Na5Mn6Sb4As2 (Cmm2)
functional: r2SCAN
maximum local magnetic moment: 4.00 Bohr magnetons
μ_0M_s: 0.00 T
abs((N_↑ − N_↓)/(N_↑ + N_↓)) at E_F: 0.0 %
energy of the lowest non-ferromagnetic order relative to the ferromagnetic state: -279 meV per magnetic atom

Na3Mn2Sn2 (P6/mmm)
functional: r2SCAN
maximum local magnetic moment: 4.34 Bohr magnetons
μ_0M_s: 0.38 T
abs((N_↑ − N_↓)/(N_↑ + N_↓)) at E_F: 98 %
energy of the lowest non-ferromagnetic order relative to the ferromagnetic state: 5 meV per magnetic atom

B₂Pd₃Y (P6/mmm)
functional: r2SCAN
remark: the magnetic order is undecided
maximum local magnetic moment: 0.15 Bohr magnetons
μ_0M_s: 0.00 T
abs((N_↑ − N_↓)/(N_↑ + N_↓)) at E_F: 0.0 %
energy of the lowest non-ferromagnetic order relative to the ferromagnetic state: -2 meV per magnetic atom

F₂O₂ReSr (Pc)
functional: r2SCAN
maximum local magnetic moment: 1.12 Bohr magnetons
μ_0M_s: 0.00 T
energy of the lowest non-ferromagnetic order relative to the ferromagnetic state: -281 meV per magnetic atom